DFT results

Calculations on Mg-substituted polar orthorhombic HfO₂ with Mg on 3.12% of cation sites and 1.56% of the O sites vacant to compensate it ((111) film at +1% biaxial strain, one quasi-random Hf31MgO63 cell, uniform polarization reversal through the tetragonal structure) with r²SCAN+rVV10 (remark: the tetragonal structure is distorted) yield a mean travel of the anions relative to the cations of 0.524 Å and an effective charge of an anion over its travel of -1.94 e. Calculations on Pt on Si's site next to interstitial O in diamond cubic Si (Fd-3m) (charge +1, Cs symmetry) with r2SCAN meta-GGA yield a mean distance from O to 2 Si neighbours (for the defect's O, 64-site cell, one k-point) of 1.619 Å and a net spin moment of 1 μB. Calculations on TiO₂ in its rutile form ((101) film strained 50% of the way to the lattice of RhO2, space group P21/c, the ideal rutile cell's axes) with DFT (PBEsol) (remark: not checked against measurements) yield a lattice constant a of 4.600 Å, a lattice constant b of 4.530 Å, a lattice constant c of 2.945 Å, a volume per formula unit of 30.69 Å³ and a largest deviation of a cell angle from 90° of 0.5 degrees. With r2SCAN meta-GGA, we obtain for an O atom (neighbours In at 2.03 Å (which has 4 O), In at 2.15 Å (5 O), In at 2.36 Å (6 O); 1.37 Å from the defect) at an O vacancy (charge +2; the missing O was bonded to 3 In; nearest metals In at 2.1 Å, In at 2.3 Å, In at 2.5 Å, In at 2.9 Å and In at 3.4 Å) in amorphous indium gallium zinc oxide with an atomic ratio of In:Ga:Zn = 10:1:1 (remark: such values missed their lab check; a learned potential made the glass) a quadrupole coupling C_Q of ¹⁷O of -3.02 MHz and a field-gradient asymmetry η of 0.69. Calculations on Cl on O's site in amorphous In-Ga-Zn oxide (In:Ga:Zn = 1:1:2) (at an O site originally bonded to Zn at 1.97 Å, In at 2.12 Å, In at 2.17 Å, In at 2.30 Å, Fermi level at the conduction band minimum, against ½Cl2 and ½O2) with r2SCAN meta-GGA (remark: a learned potential made the glass; not checked against measurements; one site in one model; includes a lasting rearrangement of the glass) yield a formation energy (charge +1) of 1.72 eV and a formation energy (charge -1) of 2.29 eV. With r²SCAN+rVV10, we obtain for the band of the bend of OH bonded to Si (mixed with the Si-O stretch of OH bonded to Si; the lower in wavenumber of 2 such; one mode per cell) on dried a-SiO₂ with strained, exposed Si and 1.4 × 10¹⁴ free OH groups per cm² (1.5 nm² cell) (remark: one small patch, and a learned potential made the glass) a share of the named motion in the band of 63 %. Calculations on an O atom (bonded to 1 In, 1 Ga and 2 Zn at 1.86 to 2.20 Å) in InGaZnO₄ (amorphous) (defect-free, quenched sample 6) with LAK on r²SCAN geometries (remark: such values missed their lab check; a learned potential made the glass) yield a quadrupole coupling C_Q of ¹⁷O of -2.84 MHz. Calculations on the reaction C3H9OSi* + H* → C3H10OSi at a full inhibitor layer of chlorotrimethylsilane (bound by SiMe3Cl + H* → SiC3H9* + HCl; 2.5 per nm²) on a-HfO₂ with an OH site density of 6.7 sites/nm² (1.19 nm² cell) with transition-state theory on r²SCAN+rVV10 (remark: this method missed its lab check on layers' densities and losses; one patch of a glass that a learned potential made) yield a log10 of the net rate per site in s⁻¹, ignoring competing reactions (150 °C) of -7.8, a log10 of the net rate per site in s⁻¹, ignoring competing reactions (250 °C) of -2.8, a log10 of the net rate per site in s⁻¹, ignoring competing reactions (350 °C) of 0.5 and a log10 of the net rate per site in s⁻¹, ignoring competing reactions (450 °C) of 2.9. Calculations on the reaction HCO* → CH* + O* on Ir(111) with harmonic transition-state theory on rev-vdW-DF2 (remark: this method missed its lab check on barriers) yield a log10 of the forward rate constant in s⁻¹ (200 °C) of -1.8, a log10 of the forward rate constant in s⁻¹ (300 °C) of 0.7, a log10 of the forward rate constant in s⁻¹ (400 °C) of 2.5 and a log10 of the backward rate constant in s⁻¹ (300 °C, per site at unit coverages) of -1.7. Calculations on a surface Ru atom (bonded to H and 9 Ru, and to 2 C of the adsorbate; 0.2 Å above the adsorbate-free surface's top heavy atom) beside the adsorbed product of the step Et* → CH2=CH2* + H* (earlier: Et is adsorbed alone) on clean Ru(0001) (coverage 0.99 per nm²) with PBEsol ΔSCF on r²SCAN+rVV10 geometries (remark: the product may have lower forms) yield a core-level Ru 3d5/2 binding energy (from the Fermi level, calibrated to one measured line) of 279.95 eV and a core-level Ru 3d5/2 binding-energy shift (relative to the substrate's own line) of -0.04 eV. With r²SCAN ΔSCF on r²SCAN+rVV10 geometries, we obtain for a Si atom (bonded to 3 Cl and Si, and to O of the surface) of intact adsorbed Si2Cl6 on Al₂O₃ (amorphous, 7.2 surface OH per nm²) (coverage 0.90 per nm²) (remark: not checked against measurements; one small patch, and a learned potential made the glass; the surface is metastable, as it has a lower form; a bond of the surface opens) a core-level Si 2p3/2 binding-energy shift (relative to Si bonded to 3 Cl and Si in gaseous Si2Cl6) of -1.28 eV, an initial-state part of the Si 2p3/2 shift (relative to Si bonded to 3 Cl and Si in gaseous Si2Cl6) of -0.42 eV and a final-state (screening) part of the Si 2p3/2 shift (relative to Si bonded to 3 Cl and Si in gaseous Si2Cl6) of -0.86 eV. Calculations on the gas-phase ion-pair formation e⁻ + Zn(allyl)Me → Zn(allyl)⁺ + CH3⁻ + e⁻ with ωB97M-V//ωB97X-D3(BJ) (remark: not checked against measurements) yield a thermochemical threshold energy at 0 K of 10.02 eV. Calculations on Al(CH₃)₂Cl* → Al(CH₃)Cl* + CH₃* on Al/Sc-terminated Al₃Sc(111) with r²SCAN+rVV10//rev-vdW-DF2 (remark: this method puts whole depositions too far uphill) yield a reaction energy (each species adsorbed separately) of -0.20 eV. With DFT-LDA, we obtain for Al₀.₇₅Sc₀.₂₅N (wurtzite), Mg content 8.33% and Hf content 8.33% of cation sites (stress-free, one quasi-random Al28Sc12Hf4Mg4N48 cell, single domain) (remark: not checked against measurements) an elastic constant C11 of 294 GPa, an elastic constant C12 of 156 GPa, an elastic constant C13 of 141 GPa, an elastic constant C33 of 163 GPa and an elastic constant C44 of 101 GPa. Calculations on the reaction [C4H6O2]H* + RuO4 → [C4H6O2]ORuO2(OH)* at a full inhibitor layer of butanoic acid (bound by nPrCOOH + NH2* → C4H7O2* + NH3; 4.3 per nm²) on amorphous Si₃N₄ with surface densities of 4.3 NH₂ and 4.3 NH per nm² (1.16 nm² cell, gas at 10 Pa) with transition-state theory on optB88-vdW//r²SCAN+rVV10 (remark: not checked against measurements; its edge-sharing tetrahedra may be unusually reactive; one patch of a glass that a learned potential made; the slab has a lower form; with estimated vibrations) yield a log10 of the net rate per site in s⁻¹, ignoring competing reactions (150 °C) of -5.3, a log10 of the net rate per site in s⁻¹, ignoring competing reactions (250 °C) of -4.1 and a log10 of the net rate per site in s⁻¹, ignoring competing reactions (350 °C) of -3.4. Calculations on the aqueous-phase deprotonation step [WO₂(C₂H₄O₂)(OH)₂(H₂O)] → [WO₂(C₂H₃O₂)(OH)₂(H₂O)]⁻ + H⁺ (ligand, in any protonation state: acetate) with PBE0-D3(BJ)/SMD//B3LYP-D4 with 12 explicit outer waters (remark: the same calculation in ωB97M-V/SMD missed its lab check; the method's mean absolute error on like measurements is 2.2 log units) yield a pKa at 25 °C of 1.9. Calculations on an unsupported 8-cation-layer ZrO₂ (010) slab cleaved from the antipolar Pbca phase (indexed on a 10.1 × 5.3 × 5.1 Å cell, bare) with r²SCAN on r²SCAN+rVV10 geometries (remark: not checked against measurements) yield a surface energy (mean of both faces) of 1.72 J/m², an energy relative to the bulk monoclinic (P21/c) phase of 383.6 meV per cation, an energy of the crystal that it was cut from relative to the bulk monoclinic (P21/c) phase of 39.8 meV per cation and a magnitude of the difference between its faces' vacuum levels of 0.00 eV. Calculations on electron-impact dissociative attachment of AlOF₂ gas forming AlF₂ and O⁻ with CCSD(T)//ωB97X-D3(BJ) (remark: not checked against measurements) yield a thermochemical threshold energy at 0 K of 3.16 eV. Calculations on the reaction Mo((CH3)3CNH)((CH3)3CN)(NH3)* → Mo((CH3)3CNH)((CH3)3CN)(NH2)* + H* on Mo/N-terminated β-Mo2N(001) with rev-vdW-DF2 (remark: this method puts whole depositions too far uphill; the program warned about an electronic state) yield a reaction energy (each species adsorbed separately) of -0.71 eV. Calculations on MgAgSb (F-43m) (r2SCAN structure) with r2SCAN meta-GGA (remark: without dispersion, so weakly bound layers or chains may lie too far apart) yield a mean Fermi velocity of 6.66 ×10⁵ m/s. Calculations on Gd replacing C (Gd_{C}) in beta-silicon carbide (charge +3, Gd relaxed off the site, no free-carrier scattering, 1e20 defects/cm³, 300 K, relaxation-time approximation) with r²SCAN + T-matrix and Boltzmann transport (remark: this method missed its lab check on dopants that give free carriers; the defect's scattering is probably a little low; may not be converged in the phonon mesh) yield a phonon frequency (below which 50% of the heat is carried) of 2.0 THz and a phonon mean free path (below which 50% of the heat is carried) of 270 nm. With r²SCAN on r²SCAN+rVV10 geometries, we obtain for a Cl atom (bonded to Ti of the surface) of reacted SiHCl3 (split into Cl2HSi (on Ti) and Cl (on Ti)) on bare TiN(100) (coverage 0.86 per nm²) (remark: other products may be lower) a Bader charge of Cl (ground state) of -0.69 e, a Bader charge of Cl (with the core hole, counting its charge) of -0.01 e and an adsorbate's gain of Bader electrons with the core hole (which overstates the charge transfer) of 0.42. With r2SCAN meta-GGA, we obtain for Mg on Ga's site next to a vacancy of O in beta-Ga2O3 (C2/m) (charge +1, on the O site with 4 Ga at 1.87 to 2.08 Å and the Ga site with 6 O at 1.94 to 2.08 Å, atom: O with 2 Ga at 1.81 Å and 1 Mg at 1.91 Å, 1.9 Å from the defect) a Bader charge of O (ground state) of -1.35 e and a change in the Bader charge of O (from the perfect crystal) of -0.05 e. With r²SCAN+rVV10, we obtain for the etch step (*Ge)2(*SiH)GeH + O(g) → (*Ge)2(*SiH)Ge• + OH(g) (O• taking H) on (100)-oriented Si₀.₅Ge₀.₅ with a 2×1 surface whose dimer atoms each carry one H (1.22 nm² cell) (remark: its k-points omit Γ, so the gap may be too wide; one random arrangement of the alloy) a highest occupied level of the slab (before the step, relative to vacuum) of -5.06 eV and a lowest unoccupied level of the slab (before the step, relative to vacuum) of -3.37 eV. Calculations on a vacant Zn site (Va_{Zn}) in B4 zinc oxide (charge 0, spin 1, about Cs symmetry, nucleus: O with 3 Zn at 1.89 to 1.90 Å, 3.52 Å from the atom with the most spin) with r²SCAN on HSE06 geometries (remark: in a test radical the isotropic part was over 25% off the all-electron value) yield an isotropic ¹⁷O hyperfine coupling a of -4.83 MHz and an axial ¹⁷O hyperfine coupling b (A∥ = a + 2b) of -4.04 MHz. Calculations on the gas-phase ion-pair formation e⁻ + SnMe(NMe2)3 → Sn(NMe2)3⁺ + CH3⁻ + e⁻ with ωB97M-V//ωB97X-D3(BJ) (remark: not checked against measurements) yield a thermochemical threshold energy at 0 K of 8.95 eV. Calculations on the gas-phase reaction Ag(OEt) → AgH + MeCHO with transition-state theory on PBE0-D3(BJ) (remark: not checked against measurements) yield a log10 of the high-pressure rate constant in s⁻¹ (200 °C) of 1.2, a log10 of the high-pressure rate constant in s⁻¹ (300 °C) of 3.4 and a log10 of the high-pressure rate constant in s⁻¹ (400 °C) of 4.9. With CCSD(T) with measured sublimation enthalpies, we obtain for the reaction 4 Zn(C2H5)2(g) + 2 MoOCl3(g) → Mo(s) + MoO2Cl2(g) + 4 Zn(C2H5)Cl(g) + 4 C2H4(g) + 2 H2(g) a reaction enthalpy at 298 K of -1.69 eV. Calculations on substitutional Hf on the Al site at the maximum of the generalized stacking fault energy (GSFE) curve for 1/6[112̄] slip on the (111) plane in aluminum (No. 225) with RPBE on r²SCAN geometries (remark: not checked against measurements) yield a segregation energy (on the site nearest the fault plane, negative if bound) of -0.111 eV. With rev-vdW-DF2, we obtain for AlH(CH₃)₂ on Al/Ir-terminated IrAl(110) (remark: this method missed its lab check; a bond is so stretched that an adsorbate may be little more than its pieces) an adsorption energy (negative if bound) of -2.85 eV and a formation energy (against Al(s), CH4(g) and H2(g)) of -1.06 eV. With ωB97M-V/SMD//B3LYP-D4, we obtain for HF₂⁻ attack on a SiH₂F-GeH₃ cluster representing SiGe with Si–Ge bond rupture in aqueous medium (3 further explicit waters, etchant at 1 mol/L, associative path) (remark: this method missed its lab check; ωB97M-V's barriers for Ge and SiGe are far above those from measured etch rates) a gas-phase electronic part of the Gibbs energy barrier at 25 °C of -61.9 kJ/mol, a continuum solvation part of the Gibbs energy barrier at 25 °C of 55.4 kJ/mol, a zero-point part of the Gibbs energy barrier at 25 °C of 4.8 kJ/mol, a thermal enthalpy part of the Gibbs energy barrier at 25 °C of 3.0 kJ/mol and an entropic (-TΔS) part of the Gibbs energy barrier at 25 °C of 43.8 kJ/mol. Calculations on Li on Ga's site next to interstitial F in wurtzite GaN (P63mc) (in its lowest form at each charge) with r2SCAN meta-GGA (remark: not checked against measurements) yield a lowest principal value of the elastic dipole (positive if it expands the crystal) (charge -2, Fermi level at the valence band top) of 7.9 eV, a middle principal value of the elastic dipole (positive if it expands the crystal) (charge -2, Fermi level at the valence band top) of 10.1 eV and a highest principal value of the elastic dipole (positive if it expands the crystal) (charge -2, Fermi level at the valence band top) of 19.1 eV.